According to r2SCAN+D3(BJ), Mg2Sn3ZnO6 (Pm) has a length of lattice vector a of 4.891 angstrom, a unit cell dimension b of 3.445 angstrom and a unit-cell edge length c of 10.95 angstrom.

At the DFT-HSE06 level, TaPtIn (F4̄3m) shows a length of lattice vector a of 6.212 angstrom, a crystal density of 13.60 g/cc, a mean NN distance of 2.690 angstrom and an average distance between In and its 4 nearest neighbours of 2.690 angstrom.

According to DFT-r2SCAN, a Cd-on-Ti substitution in Ba₃Ti₂O₆ (I4/mmm) (1 in 6) has a length of lattice vector a of 4.058 angstrom, a unit-cell edge length c of 21.62 angstrom, a mean distance between the dopant and its 5 nearest neighbours of 2.516 angstrom and a volume change per atom of 3.015 %.

At the DFT-r2SCAN level, a H-on-O substitution in 2H delafossite cuprous aluminate (1 in 16) shows a length of lattice vector a of 2.840 angstrom, a unit-cell edge length c of 11.38 angstrom, a mean distance between the dopant and its 4 nearest neighbours of 1.945 angstrom and a volume change per atom of 0.376 %.

According to r2SCAN+D3(BJ), an As-on-Te substitution (next to 1 Hg and 3 Zn) in ordered Hg₀.₅Zn₀.₅S₀.₅Te₀.₅ (P2) (1 in 6) has a length of lattice vector a of 7.263 angstrom, a unit cell dimension b of 4.187 angstrom, a unit-cell edge length c of 9.377 angstrom, a mean distance between the dopant and its 4 nearest neighbours of 2.477 angstrom and a volume change per atom of -2.291 %.

In experiments on UNi5 (F-43m), a = 6.783 Å (PdBe5 type). According to DFT-PBEsol, AuBe5-type UNi₅ has a length of lattice vector a of 6.672 angstrom.

At the DFT-r2SCAN level, an Al-on-Ga substitution in HgGa₂Po₄ (I4̄2m) (1 in 10) shows a length of lattice vector a of 6.181 angstrom, a unit-cell edge length c of 12.93 angstrom, a mean distance between the dopant and its 4 nearest neighbours of 2.760 angstrom and a volume change per atom of 0.113 %.

According to DFT-PBEsol, a Cd-on-Ag substitution in AgCu₂MnSe₄ (I4̄2m) (1 in 4) has a length of lattice vector a of 5.618 angstrom, a unit-cell edge length c of 10.80 angstrom, a mean distance between the dopant and its 4 nearest neighbours of 2.631 angstrom and a volume change per atom of 1.033 %.

At the r2SCAN+D3(BJ) level, a Ta-on-Zr substitution in ZrI₂Cl (Ama2) (1 in 8) shows a length of lattice vector a of 6.281 angstrom, a unit cell dimension b of 7.295 angstrom, a unit-cell edge length c of 12.42 angstrom, a mean distance between the dopant and its 8 nearest neighbours of 2.802 angstrom and a volume change per atom of -0.811 %.

At the DFT-r2SCAN level, a Sb-on-Si substitution in Hf₃Si₂ (P4/mbm) (1 in 12) shows a length of lattice vector a of 7.044 angstrom, a unit-cell edge length c of 3.683 angstrom, a mean distance between the dopant and its 9 nearest neighbours of 2.838 angstrom and a volume change per atom of 1.849 %.

At the DFT-PBEsol level, iron monostannide (Cmmm) shows a length of lattice vector a of 5.205 angstrom, a unit cell dimension b of 9.020 angstrom, a unit-cell edge length c of 4.373 angstrom, a crystal density of 8.470 g/cc, a mean NN distance of 2.620 angstrom and an average distance between Fe and its 10 nearest neighbours of 2.623 angstrom.

According to DFT-HSE06, an Al-on-Fe substitution in Cs₄FeO₃ (P1̄) (1 in 4) has a length of lattice vector a of 7.086 angstrom, a unit cell dimension b of 7.211 angstrom, a unit-cell edge length c of 10.21 angstrom, a mean distance between the dopant and its 3 nearest neighbours of 1.734 angstrom and a volume change per atom of 2.396 %.